Na4KI5 (Immm, no. 71) | DFT-PBEsol | formation enthalpy -1.5 eV atom⁻¹
Mg3ZnSe4 (I-42m, no. 121) | DFT-r2SCAN | lowest zone-centre optic mode frequency (negative when imaginary) 80.91 1/cm
PtAgCu (P3m1) | r2SCAN+D3(BJ) | atomic volume 14 Å³ per atom
V5RhZn2 (P-4m2, no. 115) | MACE-MPA-0 (machine-learned potential) | bulk modulus K 145 GPa